Simulation summary

compound; symmetry; system; method; remark; ionization energy [eV]
rubidium lead telluride Rb2Pb2Te3; Pnma; (001) facet; r²SCAN+rVV10; -; 3.87
double perovskite strontium nickel molybdate; I4/m; (100) facet; r²SCAN; -; 5.60
PrVO4; I41/amd; (100) surface; r²SCAN; 4f levels left out; 7.34
barium zinc phosphide Ba3Zn2P4; C2/m; (20-1) facet; r²SCAN; -; 1.92
gallium vanadium oxide Ga4V2O9; P-3c1; (0001) facet; r²SCAN+U; -; 4.73
barium thiocyanate; C2/c; (100) facet; r²SCAN; -; 6.54
pyrite-type CdS2; -; (100) facet; r²SCAN; -; 5.23
lanthanum chromium oxide La2CrO6; C2/c; (310) facet, nonmagnetic calculation; r²SCAN; -; 6.46
rhombohedral boron monosulfide; -; (0001) facet; r²SCAN+rVV10; -; 5.67
InAsTe3; P21/m; (001) facet; r²SCAN; -; 5.32
Ca3BN3; P4/mmm; (110) facet; r²SCAN; -; 2.76
bismuth palladium oxide Bi2PdO4; P4/ncc; (001) facet; r²SCAN; -; 4.57